First-principles data

compound, symmetry, system, functional, electron affinity [eV]
hexagonal lanthanum chloride, P63/m, "(0001) surface plane, 4.3 Å thick layer", r²SCAN+D4, 3.23